DFT results

SiHCl3* → SiCl3* + H* over Ni-terminated δ-phase Ni2Si(100) (setting b < a < c) carrying 22.9 Ni atoms nm⁻², 1.05 nm² surface supercell
functional: harmonic transition-state theory on RPBE//rev-vdW-DF2
remark: the saddle is mainly another motion than the bond's breaking; may be too fast, as any rise to the separated fragments isn't counted
log10 of the reactive sticking probability at 300 °C: -4.7

O2(ads) → 2 O(ads) on Ir(211) with 9.1 preadsorbed O atoms per nm², 1.09 nm² surface supercell
functional: harmonic transition-state theory on rev-vdW-DF2
remark: this method missed its lab check on clean surfaces' barriers; the layer has a lower arrangement that the search missed; the layer rearranges into a higher form than its reference, and a lower one may exist; the search may have missed a lower arrangement of the layer; any barrier to entering the layer is left out
log₁₀ of the reaction probability per gas-surface collision at 300 °C, without blocking by the layer: 0.0

loss of one Cl from adsorbed Mo((CH3)3CN)2Cl2 to give adsorbed Mo((CH3)3CN)2Cl and an adsorbed Cl atom on Mo(110) carrying 11.4 Si per nm², 1.75 nm² surface supercell
functional: harmonic transition-state theory on r²SCAN+rVV10//rev-vdW-DF2
remark: the same calculation in rev-vdW-DF2 missed its lab check on clean surfaces' barriers; the surface itself rearranges; may be too fast, as any rise to the separated fragments isn't counted
log10 of the reactive sticking probability at 300 °C: 0.0

reaction chd* → cyclo[CH2CHCHCHCHCH]* + H* on Rh(111) precovered with 1.9 (EtCp) per nm², 1.57 nm² cell, chd: 1,3-cyclohexadiene
functional: harmonic transition-state theory on r²SCAN+rVV10//rev-vdW-DF2
remark: the same calculation in rev-vdW-DF2 missed its lab check on clean surfaces' barriers; any barrier to entering the layer is left out; the slab's lower magnetic state isn't used; may be too fast, as any rise to the separated fragments isn't counted
log₁₀ of the reaction probability per gas-surface collision at 300 °C, without blocking by the layer: 0.0

reaction Ru(cymene)(tmm)* → Ru(cyclo[C(C(CH3)2)CHCHC(CH3)CHCH])(tmm)* + H* on Ru(0001) precovered with 5.0 O per nm², 1.59 nm² cell, cymene: p-cymene, tmm: trimethylenemethane
functional: harmonic transition-state theory on optB88-vdW//rev-vdW-DF2
remark: the same calculation in rev-vdW-DF2 missed its lab check on clean surfaces' barriers; any barrier to entering the layer is left out; may be too fast, as any rise to the separated fragments isn't counted
log₁₀ of the reaction probability per gas-surface collision at 300 °C, without blocking by the layer: 0.0

the reaction Co(acac)3* → Co(acac)2* + acac* on Co/Si-terminated CoSi(100) precovered with 2.6 CH3 per nm², 1.56 nm² cell, acac: acetylacetonate
functional: harmonic transition-state theory on RPBE//rev-vdW-DF2
remark: the surface itself rearranges; any barrier to entering the layer is left out; DFT didn't follow the whole path; an earlier saddle may be higher; may be too fast, as any rise to the separated fragments isn't counted
log₁₀ of the reaction probability per gas-surface collision at 300 °C, without blocking by the layer: -32.8

reaction Si3H8* → SiH3SiH2SiH2* + H* on Si-terminated C54-TiSi2(111) precovered with 3.9 (Cp) per nm², 1.82 nm² surface supercell
functional: harmonic transition-state theory on optB88-vdW//rev-vdW-DF2
remark: the same calculation in rev-vdW-DF2 missed its lab check on clean surfaces' barriers; the layer has a lower arrangement that the search missed; the barrier may be too high, as the path starts above the reactants' lowest state; the barrier may be too low, as DFT didn't follow the whole path
log₁₀ of the reaction probability per gas-surface collision at 300 °C, without blocking by the layer: -15.0

SiH3Cl* → SiH2Cl* + H* on Mo-precovered, Si-terminated tetragonal MoSi2(112) (19.4 Mo/nm²), 1.24 nm² surface supercell
functional: harmonic transition-state theory on RPBE//rev-vdW-DF2
remark: the path may rise further; only an estimate, as no saddle converged
log10 of the reactive sticking probability at 300 °C: -2.6

reaction SiHCl3* → SiHCl2* + Cl* on Si-terminated MnP-type RhSi(011) (axes b < a < c) precovered with 3.8 CH2CHCH2 per nm², 1.58 nm² surface supercell
functional: harmonic transition-state theory on r²SCAN+rVV10//rev-vdW-DF2
remark: the same calculation in rev-vdW-DF2 missed its lab check on clean surfaces' barriers; the layer has a lower arrangement that the search missed; the layer rearranges into a higher form than its reference, and a lower one may exist; any barrier to entering the layer is left out; the saddle is mainly another motion than the bond's breaking; may be too fast, as any rise to the separated fragments isn't counted; further bonds break past the saddle
log₁₀ of the reaction probability per gas-surface collision at 300 °C, without blocking by the layer: -4.9

TiBr4* → TiBr3* + Br* step on Al-terminated Al3Ti(110) at a CH3CH(CH2)CH3 precoverage of 3.6 nm⁻², 1.4 nm² surface supercell
functional: harmonic transition-state theory on optB88-vdW//rev-vdW-DF2
remark: the same calculation in rev-vdW-DF2 missed its lab check on clean surfaces' barriers; the layer rearranges into a higher form than its reference, and a lower one may exist; may be too fast, as any rise to the separated fragments isn't counted
log₁₀ of the reaction probability per gas-surface collision at 300 °C, without blocking by the layer: -8.8

the reaction Cu(dmap)2* → Cu(CH3N(CH3)CH2CH(CH2)O)(dmap)* + H* on Al-terminated θ-CuAl2(001) precovered with 5.5 C2H5 per nm², 1.83 nm² cell, dmap: 1-dimethylamino-2-propoxide
functional: harmonic transition-state theory on r²SCAN+rVV10//rev-vdW-DF2
remark: the same calculation in rev-vdW-DF2 missed its lab check on clean surfaces' barriers; the surface itself rearranges; the layer rearranges into a higher form than its reference, and a lower one may exist; may be too fast, as any rise to the separated fragments isn't counted
log₁₀ of the reaction probability per gas-surface collision at 300 °C, without blocking by the layer: -10.8

reaction SiH3N(CH3)2* → N(CH3)2* + SiH3* on Si-terminated CoSi2(111) precovered with 2.7 Me-amd per nm², 1.49 nm² cell, Me-amd: N,N'-dimethylacetamidinate
functional: harmonic transition-state theory on optB88-vdW//rev-vdW-DF2
remark: the same calculation in rev-vdW-DF2 missed its lab check on clean surfaces' barriers; the layer has a lower arrangement that the search missed; the layer rearranges into a higher form than its reference, and a lower one may exist; only an estimate, as no saddle converged; may be too fast, as any rise to the separated fragments isn't counted
log₁₀ of the reaction probability per gas-surface collision at 300 °C, without blocking by the layer: -12.2

the reaction MoI4* → MoI3* + I* on Si-terminated Mo3Si(110) precovered with 7.4 CH3 per nm², 1.35 nm² cell
functional: harmonic transition-state theory on r²SCAN+rVV10//rev-vdW-DF2
remark: the same calculation in rev-vdW-DF2 missed its lab check on clean surfaces' barriers; the layer has a lower arrangement that the search missed; the layer rearranges into a higher form than its reference, and a lower one may exist; any barrier to entering the layer is left out; only an estimate, as no saddle converged; may be too fast, as any rise to the separated fragments isn't counted
log₁₀ of the reaction probability per gas-surface collision at 300 °C, without blocking by the layer: -4.0

SiH3N(CH3)2* → SiH2N(CH3)2* + H* on Si-terminated IrSi(011) (b < a < c) with 7.6 Cl nm⁻² preadsorbed, 1.57 nm² surface supercell
functional: harmonic transition-state theory on rev-vdW-DF2
remark: this method missed its lab check on clean surfaces' barriers; the layer rearranges into a higher form than its reference, and a lower one may exist; any barrier to entering the layer is left out; may be too fast, as any rise to the separated fragments isn't counted
log₁₀ of the reaction probability per gas-surface collision at 300 °C, without blocking by the layer: -7.1

the reaction WCl6* → WCl5* + Cl* on Si-terminated tetragonal WSi2(112) precovered with 3.2 N(CH3)2 per nm², 1.24 nm² cell
functional: harmonic transition-state theory on r²SCAN+rVV10//rev-vdW-DF2
remark: the same calculation in rev-vdW-DF2 missed its lab check on clean surfaces' barriers; any barrier to entering the layer is left out; may be too fast, as any rise to the separated fragments isn't counted
log₁₀ of the reaction probability per gas-surface collision at 300 °C, without blocking by the layer: 0.0